LDA on r2SCAN+rVV10 geometries predicts that a free-standing Hf0.5Zr0.5O2 slab (parent phase: polar orthorhombic Pca21, orientation: (011), cation layers: 8) (polar axis c, Hf and Zr in alternate planes, with 2 × (F⁻ added on the positive face and O replaced by F on the negative face) per 37 Å² cell) (remark: not checked against measurements; includes the effect of the field from its faces' net charge; the bare film is only metastable; it may have no barrier to the lower form; only metastable) has an energy change from the bare film (per pair of charges put on the faces, taking up HF and giving off H2O, negative if favorable) of -2.669 eV.
LDA on r2SCAN+rVV10 geometries predicts that a free-standing HfO2 slab (parent phase: polar orthorhombic Pca21, orientation: (001), cation layers: 3) (polar axis c, with 1 × (OH⁻ added on the positive face and H⁺ added on the negative face) per 26 Å² cell) (remark: not checked against measurements; the bare film is only metastable) has an energy change from the bare film (per pair of charges put on the faces, taking up H2O, negative if favorable) of -3.909 eV.
one-shot HSE06 on r2SCAN+rVV10 orbitals and geometries gives a free-standing (001) film of 6 cation layers cut from antipolar orthorhombic (Pbca) ZrO2 (indexed on a 10.1 × 5.3 × 5.1 Å cell, with 2 HF taken up on each face per 53 Å² cell) (remark: not checked against measurements; the bare film is only metastable) an energy change from the bare film (per HF taken up, negative if favorable) of -2.631 eV.